## gaseous POCl, name: chlorooxophosphorus
G0W0@ωB97X-D3(BJ)//ωB97X-D3(BJ) results
remark: not checked against measurements
binding energy of occupied level 6, counted from the highest, with levels of like energy grouped: 26.0 eV
binding energy of occupied level 7, counted from the highest, with levels of like energy grouped: 31.7 eV

## gaseous BCl(AsH3), name: (arsine)chloroboron
G0W0@ωB97X-D3(BJ)//ωB97X-D3(BJ) results
remark: not checked against measurements
binding energy of occupied level 6, counted from the highest, with levels of like energy grouped: 20.5 eV
binding energy of occupied level 7, counted from the highest, with levels of like energy grouped: 26.9 eV

## gaseous GeH2(PH3), name: dihydrido(phosphine)germanium
G0W0@ωB97X-D3(BJ)//ωB97X-D3(BJ) results
remark: not checked against measurements
binding energy of occupied level 6, counted from the highest, with levels of like energy grouped: 22.3 eV